Calculated properties

An O atom (bonded to 2 In and 1 Ga; 3.81 Å from the defect) at interstitial H (charge +1; as a hydroxyl; nearest metals Ga at 2.3 Å, In at 2.8 Å, In at 2.9 Å, In at 3.2 Å and In at 3.3 Å) in low-density non-crystalline InGaZnO4 (mass density 5.53 g/cm³) was studied in r²SCAN (remark: not checked against measurements; a learned potential made the glass; without the cell's charged background, about 0.2 eV higher per unit of positive charge; with the core hole its sign may differ), where its initial-state O 1s core-level binding energy shift relative to the O average in the defect-free film equals -0.09 eV and its change in the atom's initial-state O 1s binding energy on introducing the defect equals 0.20 eV.